crystal & symmetry & method & ⟨q_Bader⟩(Yb) [e] & ⟨q_Bader⟩(Co) [e] & ⟨q_Bader⟩(H) [e] \\
\hline
trigonal Yb3Co2H12 & P-3m1 & r2SCAN & 1.60 & 0.30 & -0.45 \\